At the SCAN level, NaLiFe₂P₂ in P4mm, no. 99 (+0.5% (001) biaxial strain) shows a mean density of states in a window of roughly ±0.2 eV centred on EF of 0.396 states/eV per atom.
At the LDA level, SnSTe in R3m, no. 160 (lattice parameters set to WSTe values) shows a mean density of states in a window of roughly ±0.2 eV centred on EF of 0.546 states/eV per atom and an average vF of 8.309 10⁵ m/s.
According to r2SCAN, L12 TiPd₃ (lattice parameters set to TiZn₃ values) (remark: doubtful) has a mean density of states in a window of roughly ±0.2 eV centred on EF of 0.312 states/eV per atom.
According to LDA, delta-WN in P6̄m2, no. 187 (+2% (0001) biaxial strain) (remark: doubtful: the k-mesh, or the interpolation on it, may be too coarse) has a mean density of states in a window of roughly ±0.2 eV centred on EF of 0.496 states/eV per atom.